DFT-r2SCAN predicts that Zr on Si's site in zinc-blende SiGe (F-43m) (an ordered alloy, charge 0) (remark: such values missed their lab check; one k-point can split like atoms by about 0.3 eV) has an initial-state Ge 2p binding-energy shift from the perfect crystal (mean over 3 atoms 2.6 Å from the defect's centre) of -0.58 eV, an initial-state Ge 2p binding-energy shift from the perfect crystal (one atom 2.9 Å from the defect's centre) of -0.17 eV, an initial-state Si 2p binding-energy shift from the perfect crystal (mean over 3 atoms 3.2 Å from the defect's centre) of 0.12 eV, an initial-state Ge 2p binding-energy shift from the perfect crystal (mean over 3 atoms 3.8 Å from the defect's centre) of 0.17 eV, an initial-state Si 2p binding-energy shift from the perfect crystal (mean over 5 atoms 4.2 Å from the defect's centre) of -0.02 eV and an initial-state Ge 2p binding-energy shift from the perfect crystal (one atom 5.5 Å from the defect's centre) of 0.13 eV.

DFT-r2SCAN predicts that Se on a lattice site (SeGe) in Ge (using measured cell parameters, net charge +2) (remark: such values missed their lab check; one k-point can split like atoms by about 0.3 eV) has an initial-state Ge 2p binding-energy shift from the perfect crystal (mean over 4 atoms 2.6 Å from the defect's centre) of 1.13 eV and an initial-state Ge 2p binding-energy shift from the perfect crystal (mean over 12 atoms 4.0 Å from the defect's centre) of 0.46 eV.